First-principles data

We ran PBE on the (100) MoWSi4 surface in C2/m, no. 12 (11.8 Å thin film) and found that its mean density of states in a window of roughly ±0.2 eV centred on EF is 0.426 states/eV per atom. We ran vdW-DF-cx on the (110) alpha′-CoFe surface (9.9 Å thin film) and found that its mean density of states in a window of roughly ±0.2 eV centred on EF is 0.693 states/eV per atom, its near-EF spin polarization is -58.88 % and its highest spin moment of any atom is 2.818 Bohr magnetons. When the (001) NiPtCo surface in P2/m, no. 10 (19.2 Å thin film) is calculated with PBE, the mean density of states in a window of roughly ±0.2 eV centred on EF is 1.230 states/eV per atom, the near-EF spin polarization is -64.96 % and the highest spin moment of any atom is 1.918 Bohr magnetons. We ran LDA on the (001) SnInAu surface in C2/m, no. 12 (11.6 Å thin film) and found that its mean density of states in a window of roughly ±0.2 eV centred on EF is 0.454 states/eV per atom. When PbYPS in P4/mmm, no. 123 is calculated with optB88-vdW, the mean density of states in a window of roughly ±0.2 eV centred on EF is 0.062 states/eV per atom. When the (110) surface of RuO2 in Pa-3 (3.4 Å film) is calculated with AM05, the mean density of states in a window of roughly ±0.2 eV centred on EF is 0.816 states/eV per atom. We ran r²SCAN on a (101) film of CuTh2 (slab thickness of about 9 Å) and found that its mean density of states in a window of roughly ±0.2 eV centred on EF is 1.240 states/eV per atom. We ran PBE on the (11-20) MoNbN2 surface in P6_3/mmc, no. 194 (4.4 Å thin film) and found that its mean density of states in a window of roughly ±0.2 eV centred on EF is 0.830 states/eV per atom. When SnGeSe4 in P2/m, no. 10 is calculated with LDA (remark: doubtful), the mean density of states in a window of roughly ±0.2 eV centred on EF is 0.180 states/eV per atom. We ran PBE on Mo2W in Fmmm, no. 69 and found that its mean density of states in a window of roughly ±0.2 eV centred on EF is 0.572 states/eV per atom. We ran PBEsol on Fe2Mn in I4/mmm (remark: doubtful) and found that its mean density of states in a window of roughly ±0.2 eV centred on EF is 1.143 states/eV per atom, its mean Fermi velocity ⟨vF⟩ is 3.231 10⁵ m/s, its near-EF spin polarization is -10.56 % and its highest spin moment of any atom is 1.497 Bohr magnetons. We ran WC on the (001) Ni2CoFe2Mn surface in P2/m, no. 10 (12.2 Å thin film) and found that its mean density of states in a window of roughly ±0.2 eV centred on EF is 0.662 states/eV per atom, its near-EF spin polarization is -38.60 % and its highest spin moment of any atom is 3.253 Bohr magnetons. When a (10-10) film of Fe2Cr (~10 Å thick ({211} of the parent cubic lattice), outermost Fe replaced by Mn) is calculated with PBE (remark: doubtful), the mean density of states in a window of roughly ±0.2 eV centred on EF is 0.950 states/eV per atom, the near-EF spin polarization is 18.60 % and the highest spin moment of any atom is 2.970 Bohr magnetons. We ran r²SCAN on a (0001) film of Ga3Pt2 (~10 Å thick, outermost Ga replaced by Al) and found that its mean density of states in a window of roughly ±0.2 eV centred on EF is 0.186 states/eV per atom. When NiPtGe2 in P2_1/m, no. 11 is calculated with LDA, the mean density of states in a window of roughly ±0.2 eV centred on EF is 0.352 states/eV per atom. When a sheet of Bi2Te3-type indium sesquitelluride in R-3m, no. 166 (1 monolayer) is calculated with LDA, the mean density of states in a window of roughly ±0.2 eV centred on EF is 0.419 states/eV per atom. When the (11-20) HfTiCN surface in R3m, no. 160 (9.5 Å thin film) is calculated with PBEsol, the mean density of states in a window of roughly ±0.2 eV centred on EF is 0.406 states/eV per atom. When the (110) hafnium metal surface in Fm-3m, no. 225 (4.7 Å thin film) is calculated with optB86b-vdW, the mean density of states in a window of roughly ±0.2 eV centred on EF is 1.424 states/eV per atom. We ran LDA on a (001) film of CoSi (about 9 Å thick, with Ru for the outermost Co) and found that its mean density of states in a window of roughly ±0.2 eV centred on EF is 0.499 states/eV per atom. We ran PBEsol on the (0001) SnMn3 surface in P6_3/mmc, no. 194 (8.5 Å thin film) and found that its mean density of states in a window of roughly ±0.2 eV centred on EF is 1.127 states/eV per atom, its near-EF spin polarization is -5.09 % and its highest spin moment of any atom is 2.701 Bohr magnetons. When the (100) surface of YVAs4 in Pmn21 (7.1 Å film) is calculated with LDA, the mean density of states in a window of roughly ±0.2 eV centred on EF is 0.563 states/eV per atom. We ran PBEsol on the (0001) hexagonal tantalum disilicide surface (8.7 Å thin film) and found that its mean density of states in a window of roughly ±0.2 eV centred on EF is 0.730 states/eV per atom. When the (100) InCr2 surface in I4/mmm, no. 139 (9.0 Å thin film) is calculated with LDA, the mean density of states in a window of roughly ±0.2 eV centred on EF is 0.748 states/eV per atom. When the (101) IrZr2 surface in I4/mcm, no. 140 (8.5 Å thin film) is calculated with PBEsol, the mean density of states in a window of roughly ±0.2 eV centred on EF is 1.099 states/eV per atom. When RuVSi in F-43m, no. 216 is calculated with PBEsol, the mean density of states in a window of roughly ±0.2 eV centred on EF is 1.484 states/eV per atom and the mean Fermi velocity ⟨vF⟩ is 2.314 10⁵ m/s. When the (100) TiHf2N3 surface in C2/m, no. 12 (19.9 Å thin film) is calculated with r²SCAN (remark: doubtful), the mean density of states in a window of roughly ±0.2 eV centred on EF is 0.340 states/eV per atom. When a sheet of CdI2-type iron dibromide (2L) is calculated with r²SCAN, the mean density of states in a window of roughly ±0.2 eV centred on EF is 0.817 states/eV per atom, the near-EF spin polarization is -100 % and the highest spin moment of any atom is 3.577 Bohr magnetons. We ran PBE on the (100) Al2CuNi surface in Imm2, no. 44 (5.5 Å thin film) (remark: doubtful) and found that its mean density of states in a window of roughly ±0.2 eV centred on EF is 0.302 states/eV per atom. When the (001) surface of orthorhombic PtSi in Pnma (14.8 Å film) is calculated with PBE, the mean density of states in a window of roughly ±0.2 eV centred on EF is 0.342 states/eV per atom. When the (11-20) NbTaC2 surface in P-6m2, no. 187 (9.0 Å thin film) is calculated with r²SCAN, the mean density of states in a window of roughly ±0.2 eV centred on EF is 0.482 states/eV per atom. We ran PBEsol on a sheet of MoW3STe7 in Pm, no. 6 (2L) and found that its mean density of states in a window of roughly ±0.2 eV centred on EF is 0.261 states/eV per atom. We ran PBEsol on a (101) film of copper monoxide (~8 Å thick, outermost O replaced by Se) and found that its mean density of states in a window of roughly ±0.2 eV centred on EF is 0.475 states/eV per atom, its near-EF spin polarization is 5.38 % and its highest spin moment of any atom is 0.266 Bohr magnetons.